* tetragonal RbNaLi2Se2 [P4mm]: TASK (remark: doubtful) hole eff. mass (directional harmonic avg.) 1.149 mₑ
* LuSbO4 [I41/a]: optB86b-vdW (remark: doubtful) hole eff. mass (directional harmonic avg.) 3.556 mₑ
* tetragonal MgGa2GeN4 [I-42m]: PBEsol hole eff. mass (directional harmonic avg.) 0.486 mₑ, G_H 92.92 GPa, Hill-averaged Young's modulus 236.4 GPa, second-order elastic constant C11 252.0 GPa, second-order elastic constant C12 128.4 GPa
* tetragonal ZrSi2C3 [I-4m2]: PBEsol (remark: doubtful: the gap is so narrow that the bands may be inverted) hole eff. mass (directional harmonic avg.) 0.910 mₑ
* rhombohedral GaAl5N5Sb [R3]: SG4 hole eff. mass (directional harmonic avg.) 0.839 mₑ
* trigonal BeCd2Se3 [P3m1]: r2SCAN+D3(BJ)-ATM hole eff. mass (directional harmonic avg.) 0.357 mₑ
* rhombohedral Li2PbSnCl6 [R3]: PBEsol hole eff. mass (directional harmonic avg.) 3.436 mₑ, G_H 8.47 GPa, Hill-averaged Young's modulus 22.25 GPa, second-order elastic constant C11 35.72 GPa, second-order elastic constant C12 21.59 GPa
* triclinic Cu2InAlS2Se2 [P1]: r2SCAN+SOC hole eff. mass (directional harmonic avg.) 0.528 mₑ
* tetragonal MgGa2SnN4 [I-42m]: LDA hole eff. mass (directional harmonic avg.) 0.394 mₑ
* rhombohedral RbCd2BO3BrCl [R3]: r2SCAN+D3(BJ) hole eff. mass (directional harmonic avg.) 2.190 mₑ, maximum zone-centre vibrational frequency of the computational cell 1248 cm-1, enthalpy of mixing ΔH_mix from the R32 end members RbCd2BO3Br2 and RbCd2BO3Cl2 -0.571 meV atom⁻¹
* trigonal Mg3HgO4 [P3m1]: r2SCAN (remark: doubtful) hole eff. mass (directional harmonic avg.) 1.072 mₑ
* tetragonal Li2MgCdSb2 [P-4m2]: TASK hole eff. mass (directional harmonic avg.) 0.263 mₑ
* triclinic BaSrAl4O8 [P1]: r2SCAN (remark: doubtful) hole eff. mass (directional harmonic avg.) 7.020 mₑ
* orthorhombic Au2GeSSe2 [Cmc2_1]: r2SCAN hole eff. mass (directional harmonic avg.) 0.773 mₑ
* orthorhombic Al2BN2P [Imm2]: SCAN hole eff. mass (directional harmonic avg.) 0.463 mₑ
* tetragonal MgAl2Se4 [I-4]: HSE06 (remark: doubtful) hole eff. mass (directional harmonic avg.) 1.015 mₑ
* trigonal BaZnSbH [P3m1]: PBEsol hole eff. mass (directional harmonic avg.) 0.190 mₑ, G_H 33.65 GPa, Hill-averaged Young's modulus 81.44 GPa, second-order elastic constant C11 113.2 GPa, second-order elastic constant C12 27.59 GPa
* orthorhombic aluminium arsenate [Cmmm]: PBEsol hole eff. mass (directional harmonic avg.) 1.246 mₑ, G_H 147.9 GPa, Hill-averaged Young's modulus 363.2 GPa, ν_H 0.228, polycrystalline longitudinal elastic wave velocity v_l 9.075 km/s
* CaSn2O5 [C2/c]: PBEsol hole eff. mass (directional harmonic avg.) 2.138 mₑ
* monoclinic CuAuC8N6 [Cm]: rVV10 (remark: doubtful: it relaxed to a cell whose proportions differ from the given one's by over 8%) hole eff. mass (directional harmonic avg.) 2.218 mₑ, maximum zone-centre vibrational frequency of the computational cell 2227 cm-1, enthalpy of mixing ΔH_mix from the Ima2 end members CuC4N3 and AuC4N3 25.86 meV atom⁻¹
* trigonal KPS2 [P-3m1]: PBEsol hole eff. mass (directional harmonic avg.) 0.741 mₑ, G_H 33.64 GPa, Hill-averaged Young's modulus 83.16 GPa, second-order elastic constant C11 101.9 GPa, second-order elastic constant C12 26.17 GPa
* orthorhombic GaAlSb2 [Pmm2]: PBEsol hole eff. mass (directional harmonic avg.) 0.098 mₑ, G_H 30.27 GPa, Hill-averaged Young's modulus 76.29 GPa, ν_H 0.260, Vickers hardness predicted by an empirical model 4.571 GPa; vs experiment: Al0.5Ga0.5Sb (alloy, F-43m): Knoop hardness 335 kgf/mm² (polycrystal)
* YAlSi2O7 [C2]: r2SCAN+rVV10 (remark: doubtful) hole eff. mass (directional harmonic avg.) 2.424 mₑ
* tetragonal ZnCd4Se5 [I-4]: r2SCAN hole eff. mass (directional harmonic avg.) 0.241 mₑ
* orthorhombic cadmium metastannate [Cmcm]: PBEsol hole eff. mass (directional harmonic avg.) 2.725 mₑ
* trigonal potassium hexahydridosilicate: r2SCAN hole eff. mass (directional harmonic avg.) 0.977 mₑ
* tetragonal MgCa4O5 [I4/m]: LDA hole eff. mass (directional harmonic avg.) 0.821 mₑ
* Cd6S3SeTe2 [P3m1]: r2SCAN hole eff. mass (directional harmonic avg.) 0.266 mₑ
* RbTlPb2Cl6 [R3]: AM05 hole eff. mass (directional harmonic avg.) 0.402 mₑ
* monoclinic In2Ge2ScGaS6 [C2]: revTPSS hole eff. mass (directional harmonic avg.) 0.454 mₑ
* K2InLiTeSe [I212121]: BEEF-vdW (remark: doubtful) hole eff. mass (directional harmonic avg.) 3.469 mₑ
* cubic Cs3NaAu4 [Pm-3m]: mBJ hole eff. mass (directional harmonic avg.) 0.610 mₑ